Computed values

CsZr2V3O12 (R-3c), temperature: 800 / PET-OMAD corrected by PBEsol / thermal expansion anisotropy (α_max − α_min along the cell axes) from 300 K to 800 K in MD with a DFT-corrected potential 10.8 ppm/K